Calculated properties

Compound, Case, Functional, Remark, "Hf 4f7/2 core-level binding energy (CLBE, from the surface's pre-adsorption vacuum level, aligned to one measured peak) [eV]"
bare m-HfO₂(001) surface, "surface Hf atom (bonded to 5 O, and to N of the adsorbate; 0.8 Å below the adsorbate-free surface's top heavy atom) beside reacted SiH(NMe2)3 (split into C4H13N2Si (on Hf and O) and C2H6N (on Hf)), coverage 0.95 per nm²", HSE06 ΔSCF on r2SCAN+rVV10 geometries, "its lab check passed, but had no case like this; the surface is metastable, as it has a lower form; its calibration, in a metal, may not carry over; other products may be lower; less sure for a transition metal in a compound", 21.93